First-principles data

## monoclinic AgFe2Br8 (silver iron bromide) (C2/m)
r²SCAN+U+rVV10 shifted to the HSE06 gap results
RI at 589 nm (vibration direction 25° from a): 1.68
principal refractive index at 589 nm (axis inclined 18° to c): 1.92
b-axis refractive index at 589 nm: 2.04

## monoclinic NaCu2(SeO4)2(OH)2 (C2/m)
r²SCAN shifted to the HSE06 gap results
principal refractive index at 589 nm (axis inclined 22° to c): 1.93
RI at 589 nm (vibration direction 52° from a): 2.23
refractive index at 589 nm for light polarized at 9° to b: 2.81

## orthorhombic C2H7N4NaO2 (Pnma)
r²SCAN+rVV10 shifted to the HSE06 gap results
n (E ∥ a, λ = 589 nm): 1.69
b-axis refractive index at 589 nm: 1.50
refractive index at 589 nm for light polarized along c: 1.71

## HgMn2SnCl8 (P2/m)
r²SCAN+U+rVV10 shifted to the HSE06 gap results
RI at 589 nm (vibration direction 12° from a): 2.11
b-axis refractive index at 589 nm: 2.11
principal refractive index at 589 nm (axis inclined 12° to c): 2.13

## monoclinic LuP5O14 (C2/c)
r²SCAN shifted to the HSE06 gap results
RI (589 nm, ⊥ bc plane): 1.60
b-axis refractive index at 589 nm: 1.62
refractive index at 589 nm for light polarized along c: 1.63

## monoclinic K2MoCl2F4 (C2/m)
r²SCAN+U shifted to the HSE06 gap results
RI at 589 nm (vibration direction 22° from a): 1.51
b-axis refractive index at 589 nm: 1.51
principal refractive index at 589 nm (axis inclined 42° to c): 1.63

## ZnV4(PO4)6 (P-1)
r²SCAN+U shifted to the HSE06 gap results
principal refractive index at 589 nm (axis inclined 23° to c): 1.96
refractive index at 589 nm for light polarized at 22° to b: 2.00
RI at 589 nm (vibration direction 15° from a): 2.17

## triclinic C20H18O8 (P-1)
r²SCAN+rVV10 shifted to the HSE06 gap results
principal refractive index at 589 nm (axis inclined 48° to c): 1.00
RI at 589 nm (vibration direction 40° from a): 1.86
RI at 589 nm (vibration direction 51° from a): 2.55

## TaON (C2/m)
r²SCAN shifted to the HSE06 gap results
index of refraction at 589 nm for light polarized perpendicular to the ab-plane: 2.50
b-axis refractive index at 589 nm: 2.55
n (E ∥ a, λ = 589 nm): 2.76

## BaMnO3 (P63cm)
r²SCAN+U shifted to the HSE06 gap results
no(589 nm): 2.14
refractive index at 589 nm for light polarized along c: 2.42

## trigonal GeSb4Te6S (P-3m1)
r²SCAN+rVV10 shifted to the HSE06 gap results
no(589 nm): 5.07
refractive index at 589 nm for light polarized along c: 6.83

## Cs3KZn2Sn2 (Pm)
r²SCAN shifted to the HSE06 gap results
principal refractive index at 589 nm (axis inclined 28° to c): 3.08
b-axis refractive index at 589 nm: 3.80
RI at 589 nm (vibration direction 48° from a): 4.32

## tetragonal Cs2KMnCl6 (cesium potassium manganese chloride) (I4/mmm)
r²SCAN+U+rVV10 shifted to the HSE06 gap results
no(589 nm): 1.81
refractive index at 589 nm for light polarized along c: 1.60

## triclinic MnC6O6N2H6S2F6 (P-1)
r²SCAN+U+rVV10 shifted to the HSE06 gap results
RI at 589 nm (close to the ab-plane normal): 1.49
RI at 589 nm (vibration direction 47° from a): 1.52
refractive index at 589 nm for light polarized at 33° to b: 1.65

## trigonal RbK3(SO4)2 (P-3m1)
r²SCAN shifted to the HSE06 gap results
no(589 nm): 1.51
refractive index at 589 nm for light polarized along c: 1.52

## monoclinic Li2Cr(CO3)(PO4) (P2_1)
r²SCAN+U shifted to the HSE06 gap results
b-axis refractive index at 589 nm: 1.63
RI at 589 nm (vibration direction 22° from a): 1.66
principal refractive index at 589 nm (axis inclined 16° to c): 1.76

## monoclinic LiPbI3 (lithium lead iodide) (P2_1/m)
r²SCAN+rVV10 shifted to the HSE06 gap results
RI at 589 nm (vibration direction 6° from a): 2.32
RI at 589 nm (close to the ab-plane normal): 2.38
b-axis refractive index at 589 nm: 2.42

## BaMn(BO3)2 (R-3)
r²SCAN+U shifted to the HSE06 gap results
no(589 nm): 2.17
refractive index at 589 nm for light polarized along c: 1.93

## orthorhombic CaYCuS3 (calcium yttrium copper sulfide) (Pnma)
r²SCAN shifted to the HSE06 gap results
n (E ∥ a, λ = 589 nm): 2.81
b-axis refractive index at 589 nm: 2.76
refractive index at 589 nm for light polarized along c: 2.87

## orthorhombic CsKTlSb (cesium potassium thallium antimonide) (Amm2)
r²SCAN shifted to the HSE06 gap + SOC results
n (E ∥ a, λ = 589 nm): 3.42
b-axis refractive index at 589 nm: 2.42
refractive index at 589 nm for light polarized along c: 3.16

## triclinic ZnFe(CO3)2 (P-1)
r²SCAN+U shifted to the HSE06 gap results
index of refraction at 589 nm for light polarized perpendicular to the ab-plane: 1.66
refractive index at 589 nm for light polarized at 43° to b: 1.90
RI at 589 nm (vibration direction 14° from a): 1.91

## hexagonal Cs2NaAu3(CN)6 (P6_3/mmc)
r²SCAN shifted to the HSE06 gap results
no(589 nm): 1.87
refractive index at 589 nm for light polarized along c: 2.04

## rhombohedral AgTaF6 (silver tantalum fluoride) (R-3)
r²SCAN shifted to the HSE06 gap results
no(589 nm): 1.54
refractive index at 589 nm for light polarized along c: 1.57

## tetragonal HgCd3Te4 (mercury cadmium telluride) (I-42m)
r²SCAN+rVV10 shifted to the HSE06 gap results
no(589 nm): 3.18
refractive index at 589 nm for light polarized along c: 3.17

## CsAu3Se2 (P-3m1)
r²SCAN shifted to the HSE06 gap + SOC results
no(589 nm): 2.95
refractive index at 589 nm for light polarized along c: 2.68

## CsNaHg2Br6 (R-3)
r²SCAN+rVV10 shifted to the HSE06 gap results
no(589 nm): 1.92
refractive index at 589 nm for light polarized along c: 1.89

## monoclinic C14H12CdN4O5S2 (C2/c)
r²SCAN+rVV10 shifted to the HSE06 gap results
principal refractive index at 589 nm (axis inclined 32° to c): 1.58
RI at 589 nm (vibration direction 31° from a): 1.94
b-axis refractive index at 589 nm: 1.99

## monoclinic KNa2Ni2O4 (potassium sodium nickel oxide) (P2_1/c)
r²SCAN+U shifted to the HSE06 gap results
RI at 589 nm (close to the ab-plane normal): 1.80
RI at 589 nm (vibration direction 6° from a): 2.03
b-axis refractive index at 589 nm: 3.09

## orthorhombic Cs2HfSe3 (cesium hafnium selenide) (Cmcm)
r²SCAN+rVV10 shifted to the HSE06 gap results
n (E ∥ a, λ = 589 nm): 2.23
b-axis refractive index at 589 nm: 2.26
refractive index at 589 nm for light polarized along c: 2.68

## monoclinic Ca2MgSb2 (calcium magnesium antimonide) (P2_1/c)
r²SCAN+rVV10 shifted to the HSE06 gap results
RI at 589 nm (vibration direction 41° from a): 3.82
principal refractive index at 589 nm (axis inclined 38° to c): 3.86
b-axis refractive index at 589 nm: 3.87

## CsK2CuS2 (Pnnm)
r²SCAN+rVV10 shifted to the HSE06 gap results
n (E ∥ a, λ = 589 nm): 2.08
b-axis refractive index at 589 nm: 1.96
refractive index at 589 nm for light polarized along c: 1.91

## triclinic C12H12CoN2O6V2 (P-1)
r²SCAN+rVV10 shifted to the HSE06 gap results
principal refractive index at 589 nm (axis inclined 48° to c): 1.85
RI at 589 nm (vibration direction 36° from a): 1.92
refractive index at 589 nm for light polarized at 39° to b: 1.98